First-principles data

DFT-r2SCAN predicts that the (0001) surface of Li2B10H10 [P6422] (ending in 2 H over Li, from the bulk band edges) has an electron affinity of 1.68 eV.
PBE0 predicts that interstitial F next to interstitial F in monoclinic ZrO2 [P21/c] (remark: F_i can rearrange into a lower defect) has a binding energy (positive if they attract) (F_i(-1) + F_i(-1) → F_i–F_i(-2)) of -0.09 eV.
r²SCAN with HSE06 band edges gives a lead interstitial (Pbᵢ) in tetragonal perovskite PbTiO₃ (remark: further charges may be stable) a zero phonon line (electron capture at charge +3) of 1.93 eV, a relaxation energy (electron capture at charge +3) of 0.59 eV, an emission peak if radiative (electron capture at charge +3) of 1.34 eV and an emission width at 300 K (electron capture at charge +3) of 0.50 eV.
CCSD(T) embedded in RPA+ predicts that Ti migration by the vacancy mechanism in TiO2 (rutile, charge -4) (remark: not checked against measurements) has a migration barrier (one hop, over the shortest distance, 2.95 Å) of 1.90 eV.